First-principles data

oxygen vacancy near the a-HfO2/a-InGaZn4O7 interface, mixed Hf/Zn coordination (2 Hf, 1 Zn), 1.0 Å inside a-HfO2 from interface 1 | DFT-HSE06 (remark: one site in one model; shallow levels aren't counted; the defect moves or rebonds away from this site; a lower structure may be missing) | stable charge state q for any EF in the a-InGaZn4O7 gap: 2 e
an O vacancy with added 2 H near the interface of amorphous Al2O3 on amorphous InGaZn4O7, 0.7 Å into the amorphous Al2O3 from interface 1 | DFT-r2SCAN (remark: one site in one model; shallow levels aren't counted; the passivant doesn't stay bonded at the defect; includes a wider rearrangement of the stack) | stable charge state q for any EF in the a-InGaZn4O7 gap: 4 e